Computed values

amorphous carbon-doped silicon oxide (SiCOH) with a methyl/Si molar ratio of unity (represented by Si22C22O33H66), reaction Si-O + HCl → Si-Cl + H-O of one molecule with one Si-O bond, a single typical 1.61 Å bond between the attacked Si (bound to 3 O, 1 C) and the leaving O (bound to 2 Si, bond angle 149°)
functional: r2SCAN+rVV10
remark: the glass is a bond-switching model
zero-point correction to the energy of the molecule beside the bond before it reacts (relative to the free gas and the empty glass): 0.05 eV
zero-point correction to the reaction energy (from the free gas and the empty glass): 0.14 eV

borophosphosilicate glass with a 3:2:14 molar ratio of boron to phosphorus to silicon (model composition Si28B6P4O75), reaction B-O + HF → B-F + H-O of one molecule with one B-O bond, one typical site, d(B–O) = 1.36 Å, ∠B–O–Si = 127°, attacked B coordination 3 O, leaving O coordination 1 B + 1 Si
functional: r2SCAN+rVV10
remark: the glass is a bond-switching model
zero-point correction to the energy of the molecule beside the bond before it reacts (relative to the free gas and the empty glass): 0.07 eV

hydrogenated amorphous silicon carbon nitride (SiCN:H) with 39 at.% H (model composition Si36N22C28H54), reaction Si-H + HCl → Si-Cl + H2 of one molecule with one Si-H bond, one representative bond, length 1.49 Å, reacting Si center with 2 H and 2 C neighbors, departing H with 1 Si
functional: r2SCAN+rVV10
remark: the glass is a bond-switching model
zero-point correction to the energy of the molecule beside the bond before it reacts (relative to the free gas and the empty glass): 0.05 eV
zero-point correction to the transition-state energy (relative to the free gas and the empty glass): 0.03 eV
zero-point correction to the reaction energy (from the free gas and the empty glass, with the by-product removed to the gas): -0.10 eV

porous OSG (SiCOH) network of composition Si27C18O45H54 with three Si atoms for every two methyl groups, reaction Si-CH3 + HF → Si-F + CH4 of one molecule with one Si-CH3 bond, at one 1.84 Å Si–C linkage selected for a low-energy final state, target Si bonded to 3 O and 1 C, leaving C to 3 H and 1 Si, with Si–C–X angles of 109°, 111° and 113°
functional: r2SCAN+rVV10
remark: the glass is a bond-switching model
zero-point correction to the energy of the molecule beside the bond before it reacts (relative to the free gas and the empty glass): 0.08 eV
zero-point correction to the transition-state energy (relative to the free gas and the empty glass): -0.02 eV
zero-point correction to the reaction energy (from the free gas and the empty glass, with the by-product removed to the gas): 0.04 eV